First-principles data

## TlHo3Te2 (Immm), (103) surface
RPBE results
remark: on (103), next to Ho and Tl
RPBE activation energy for H2 dissociation from the gas phase: 0.60 eV
ΔE‡(H2* dissociation, RPBE): 0.71 eV
ETS for H2 dissociation in RPBE: 0.60 eV
dissociative chemisorption energy of H2 with fragments on neighbouring sites at the RPBE level: 0.25 eV

## Ta2MoTc (Fm-3m, cubic)
r2SCAN results
net magnetization: 0.00 Bohr magnetons per atom

## LiNi9O10 (P-1, triclinic)
r2SCAN results
bulk modulus K: 204 GPa

## NaScSe2 (R-3m, rhombohedral)
HSE06 results
calculated energy gap: 2.17 eV

## NiPdSi (P-62m, hexagonal), (20-21) surface plane, no spin
r2SCAN results
surface formation energy: 1.84 J/m^2

## Pb2PtO4 (Pbam, orthorhombic)
HSE06 results
calculated energy gap: 1.09 eV

## MnCo7 (Fm-3m, cubic)
r2SCAN results
square root of the Fermi-surface average of v_F²: 4.57 10⁵ m/s
plasma frequency along the a axis: 5.98 eV
plasma frequency along the b axis: 5.98 eV
plasma frequency ωp along c: 5.98 eV

## wolframite-type ZnMoO4
G₀W₀@r²SCAN, before the exciton results
calculated QP gap Eg (G₀W₀, no e–h interaction): 3.65 eV

## Ti2MoGe2 (P4/mbm, tetragonal), (201) surface plane
r2SCAN results
surface formation energy: 1.91 J/m^2

## ReMnIr6 (P4/mmm, tetragonal)
r2SCAN results
bulk modulus K: 328 GPa

## Sm2Ta2O7Cl2 (C2/m, monoclinic)
r2SCAN results
remark: 4f moments left out
net magnetization: 0.00 Bohr magnetons per atom

## RhHf7O16 (P1, triclinic), (001) surface plane
r2SCAN results
remark: may be polar
surface formation energy: 1.39 J/m^2